DFT results

| Crystal | System | Theory | Remark | N 1s XPS binding energy referred to the vacuum level of the surface before adsorption and calibrated to a single measured peak [eV] | Nitrogen 1s core-electron binding energy shift (ΔCEBE) from the same level in the substrate [eV] |
|---|---|---|---|---|---|
| β-Si3N4(0001) with 6.0 NH2 and 6.0 NH per nm² | surface N atom (bonded to 2 H and Si, and to Hf of the adsorbate; 0.2 Å above the adsorbate-free surface's top heavy atom) beside the adsorbed product of the step N-H* + HfCp(NMe2)3 → N-Hf(NMe2)3* + CpH, coverage 0.67 per nm² | HSE06 ΔSCF on r2SCAN+rVV10 geometries | its lab check passed, but had no case like this; the product may have lower forms | 402.65 | 2.21 |